Simulation summary

DFT (r2SCAN) run on Y4Ir3 (space group R-3m) (remark: metallic, and in good metals electrons carry most of the heat) finished: ratio of bulk modulus to shear modulus = 2.47, speed of longitudinal sound waves = 4.11 km s⁻¹, shear wave velocity = 2.11 km s⁻¹, mean sound velocity vm = 2.36 km s⁻¹, Debye temperature θD = 250 K, κph,min = 0.58 W/m-K
r2SCAN+U run on trirutile LiV2F6 (remark: metallic, and in good metals electrons carry most of the heat) finished: ratio of bulk modulus to shear modulus = 2.30, speed of longitudinal sound waves = 6.19 km s⁻¹, shear wave velocity = 3.24 km s⁻¹, mean sound velocity vm = 3.63 km s⁻¹, Debye temperature θD = 482 K, κph,min = 1.4 W/m-K
DFT (r2SCAN) run on WRh3Ga2 (space group P4/mmm) (remark: metallic, and in good metals electrons carry most of the heat) finished: ratio of bulk modulus to shear modulus = 2.39, speed of longitudinal sound waves = 5.50 km s⁻¹, shear wave velocity = 2.85 km s⁻¹, mean sound velocity vm = 3.19 km s⁻¹, Debye temperature θD = 395 K, κph,min = 1.1 W/m-K
r2SCAN+rVV10 run on Ca6N2Te3 (space group R-3c) finished: ratio of bulk modulus to shear modulus = 1.46, speed of longitudinal sound waves = 4.97 km s⁻¹, shear wave velocity = 2.97 km s⁻¹, mean sound velocity vm = 3.29 km s⁻¹, Debye temperature θD = 337 K, κph,min = 0.72 W/m-K
DFT (r2SCAN) run on LaFe2Ga2C (space group P4/mmm) (remark: metallic, and in good metals electrons carry most of the heat) finished: ratio of bulk modulus to shear modulus = 1.45, speed of longitudinal sound waves = 5.55 km s⁻¹, shear wave velocity = 3.33 km s⁻¹, mean sound velocity vm = 3.68 km s⁻¹, Debye temperature θD = 442 K, κph,min = 1.1 W/m-K
DFT (r2SCAN) run on CrPd6Sn (space group P4/mmm) (remark: metallic, and in good metals electrons carry most of the heat) finished: ratio of bulk modulus to shear modulus = 3.24, speed of longitudinal sound waves = 4.63 km s⁻¹, shear wave velocity = 2.16 km s⁻¹, mean sound velocity vm = 2.44 km s⁻¹, Debye temperature θD = 292 K, κph,min = 0.81 W/m-K
DFT (r2SCAN) run on Sr2Pt2Al (space group C2/c) (remark: metallic, and in good metals electrons carry most of the heat) finished: ratio of bulk modulus to shear modulus = 2.13, speed of longitudinal sound waves = 3.74 km s⁻¹, shear wave velocity = 2.01 km s⁻¹, mean sound velocity vm = 2.24 km s⁻¹, Debye temperature θD = 232 K, κph,min = 0.52 W/m-K
r2SCAN+U run on CaNi(AsO4)(OH) (space group P212121) finished: ratio of bulk modulus to shear modulus = 1.88, speed of longitudinal sound waves = 6.36 km s⁻¹, shear wave velocity = 3.55 km s⁻¹, mean sound velocity vm = 3.95 km s⁻¹, Debye temperature θD = 531 K, κph,min = 1.5 W/m-K